Formula; Space group; Theory; Reflectance (450 nm) [%]; Reflectance (550 nm) [%]; Reflectance (633 nm) [%]; Reflectance (650 nm) [%]
platinum gallium silicide (Pt₃GaSi₂); P2₁/m, #11; r2SCAN meta-GGA; 48; 50; 52; 53